{"formula": "ZrPtSi₂", "sg": "Cmcm", "xc": "DFT (PBEsol)", "V/N [Å³ per atom]": 16.2}
{"formula": "ordered Ge₁.₇₅Si₁.₂₅C", "sg": "P1", "case": "B incorporated on the C sublattice (B_C) (site 1 of 4), 1 in 8", "xc": "HSE06 hybrid DFT", "remark": "doubtful: it includes the strain energy of another functional's geometry", "substitution energy E_sub [eV]": -1.58}